Calculated properties

Compound & Case & Theory & Quadrupole coupling eQVzz/h of ⁶⁹Ga [MHz] & Net spin on the atom (in its Voronoi cell) [electrons] \\
\hline
wurtzite GaN & substitutional Nb on the Ga site, charge 0, spin 1, about C3v symmetry, nucleus: Ga with 4 N at 1.93 to 1.96 Å, 3.32 Å from the atom with the most spin, mean of 3 alike & PBEsol on HSE06 geometries & -3.85 & 0.016 \\
β-Ga₂O₃ & substitutional Mg on the Ga site paired with substitutional N on the O site, charge +3, spin 1/2, on the O site with 3 Ga at a mean 1.91 Å and the Ga site with 6 O at a mean 2.00 Å, about C1 symmetry, nucleus: Ga with 4 O at 1.77 to 1.98 Å, 2.58 Å from the atom with the most spin & PBEsol on HSE06 geometries & 50.0 & 0.018 \\